Computed values

yttrium oxytelluride (Y$_2$O$_2$Te) [I4/mmm, tetragonal] | PET-OMat-S (machine-learned potential) | V/N 19.4 Å³ per atom